Computed values

intermetallic Zr4IrGa [#124], neutral antisite Zr on the Ir sublattice (ZrIr), 24-site supercell by rev-vdW-DF2 → density of states within about 0.4 eV of the Fermi energy 1.155 states/eV per atom
Ta4WRu3 [I4/mmm], neutral Ru vacancy (14-fold site), 32-atom cell by r2SCAN+D3(BJ)+SOC → density of states within about 0.4 eV of the Fermi energy 0.680 states/eV per atom
W2TiMoTe8 (tungsten titanium molybdenum telluride) [#187], neutral antisite Ti on the W sublattice (TiW), 36-site supercell by rVV10 → density of states within about 0.4 eV of the Fermi energy 0.460 states/eV per atom
Cu3AsSe4 [#121] by DFT (PBEsol) → density of states within about 0.4 eV of the Fermi energy 0.401 states/eV per atom
KLi6IrO6 (potassium lithium iridium oxide) [#166], neutral Li vacancy (VLi), 28-site supercell by hybrid DFT (HSE06) → density of states within about 0.4 eV of the Fermi energy 0.057 states/eV per atom, spin polarization P close to the Fermi level -98.30 %, net magnetic moment of the simulation cell (spin only) 5 μ_B, max. atomic spin moment ms 1.459 μ_B
Pt2Ge (platinum germanide) [#157], Zn incorporated on the Ge sublattice (ZnGe) (site 1 of 2), 1-in-18 replacement by HSEsol → density of states within about 0.4 eV of the Fermi energy 0.205 states/eV per atom
V2Te3 (vanadium telluride) [#167], neutral vanadium vacancy (Vac(V)), 30-site supercell by DFT (PBEsol) → density of states within about 0.4 eV of the Fermi energy 0.791 states/eV per atom, spin polarization P close to the Fermi level 3.48 %, net magnetic moment of the simulation cell (spin only) 1.459 μ_B, max. atomic spin moment ms 1.593 μ_B
CoNi3Ge2Si2 [#38] by DFT (r2SCAN) → density of states within about 0.4 eV of the Fermi energy 0.234 states/eV per atom